Q: What does DFT-PBEsol give for MgZr3N (Pmmm) (-1.2% uniaxial strain along [100]) (remark: without LO-TO splitting)?
A: The top optical phonon is 596 cm-1.

Q: What does DFT-r2SCAN give for zirconium diselenide (ZrSe2) (I-42d, no. 122) (remark: without LO-TO splitting)?
A: The top optical phonon is 268 cm-1.

Task: estimate the SevenNet-0 (machine-learned potential) result for IrNiRu (I4mm, no. 107) (remark: without LO-TO splitting).
Answer: top optical phonon 232 cm-1

Q: What does r2SCAN+D3(BJ) give for 3R-niobium diselenide (-1% biaxial strain in the (0001) plane) (remark: without LO-TO splitting)?
A: The top optical phonon is 290 cm-1.

Q: What does MACE-MPA-0 (machine-learned potential) give for YScInGa (F-43m) (remark: without LO-TO splitting)?
A: The top optical phonon is 158 cm-1.

Task: estimate the HSE12 result for Co2ZrSb2 (I4/mmm, no. 139) (remark: doubtful: it relaxed to a cell whose proportions differ from the given one's by over 8%; without LO-TO splitting).
Answer: top optical phonon 256 cm-1

Task: estimate the Stillinger-Weber (force field) result for Zn4CdSe4Te (R3m, no. 160) (-0.8% biaxial strain in the (11-20) plane) (remark: without LO-TO splitting).
Answer: top optical phonon 329 cm-1

Q: What does DFT-PBEsol give for CdZn2STe2 (C222) (remark: without LO-TO splitting)?
A: The top optical phonon is 247 cm-1.

Task: estimate the DFT-r2SCAN result for CdAg2GeSe3Te (Cm, no. 8) (+1.6% biaxial strain in the (010) plane) (remark: without LO-TO splitting).
Answer: top optical phonon 256 cm-1

Q: What does DFT-r2SCAN give for AlIn4AgSe8 (P-42m, no. 111) (remark: without LO-TO splitting)?
A: The top optical phonon is 359 cm-1.

Q: What does DFT-PBEsol give for layered lithium niobite (+0.8% biaxial strain in the (11-20) plane) (remark: without LO-TO splitting)?
A: The top optical phonon is 698 cm-1.

Q: What does SG4 give for Ag3W (Pmmm, no. 47) (remark: without LO-TO splitting)?
A: The top optical phonon is 188 cm-1.

Task: estimate the DFT-PBEsol result for LaHfPd2Ga2 (P-3m1) (remark: without LO-TO splitting).
Answer: top optical phonon 219 cm-1

Q: What does PET-OMAD-S (machine-learned potential) give for ordered HfGa0.5Al1.5 (R-3m, no. 166) (remark: without LO-TO splitting)?
A: The top optical phonon is 474 cm-1.

Q: What does DFT-r2SCAN give for ZnCd3Te4 (R3m) (remark: without LO-TO splitting)?
A: The top optical phonon is 181 cm-1.

Q: What does PET-MAD-S 1.6 (machine-learned potential) give for Ti5Ta3 (P4/mmm, no. 123) (remark: without LO-TO splitting)?
A: The top optical phonon is 218 cm-1.

Q: What does DFT-PBEsol give for AgAlS2 (C2) (remark: without LO-TO splitting)?
A: The top optical phonon is 456 cm-1.

Q: What does r2SCAN+D3(BJ) give for Bi3SbS3Te3 (Pm, no. 6) (-2.4% uniaxial strain along [010], other dimensions held) (remark: without LO-TO splitting)?
A: The top optical phonon is 242 cm-1.

Q: What does DFT (LDA) give for ZnPb2O2I2 (C2/m, no. 12) (remark: without LO-TO splitting)?
A: The top optical phonon is 544 cm-1.

Task: estimate the vdW-DF-cx result for SnAuSb (P3m1, no. 156) (at 6 GPa) (remark: without LO-TO splitting).
Answer: top optical phonon 146 cm-1

Q: What does DFT-PBEsol give for HgZn3S2Te2 (R3m) (remark: without LO-TO splitting)?
A: The top optical phonon is 320 cm-1.

Q: What does DFT-r2SCAN give for LiNa2As9 (C2/m, no. 12) (remark: without LO-TO splitting)?
A: The top optical phonon is 450 cm-1.

Q: What does DFT-PBEsol give for InAg2BSe4 (I-4, no. 82) (remark: without LO-TO splitting)?
A: The top optical phonon is 537 cm-1.

Q: What does DFT-r2SCAN give for ZnHgCd2Se4 (Cm, no. 8) (+1.6% biaxial strain in the (001) plane, other dimensions held) (remark: without LO-TO splitting)?
A: The top optical phonon is 192 cm-1.